Computed values

wurtzite GaN, pair made of the lithium interstitial and indium incorporated on the gallium sublattice (Li$_{i}$–In$_{Ga}$), q = +1 by DFT-r2SCAN (remark: such values missed their lab check, which had only other elements) -> average initial-state Ga 2p core-level shift (CLS, binding-energy scale) from pristine bulk for 2 atoms in the shell 2.0 Å from the defect center, lower in value of the shell's 2 environments 0.58 eV, initial-state Ga 2p core-level shift (CLS, binding-energy scale) from pristine bulk for one atom in the shell 2.0 Å from the defect center, higher in value of the shell's 2 site classes 0.67 eV, initial-state Ga 2p ΔBE referenced to the defect-free host (1 atom, distance to defect center 3.8 Å, algebraic minimum over 2 nonequivalent sites at that distance) 0.61 eV, initial-state Ga 2p core-level binding energy shift relative to the pristine crystal, averaged over 2 atoms at 3.8 Å from the defect center (higher value of 2 inequivalent site types at that distance) 0.69 eV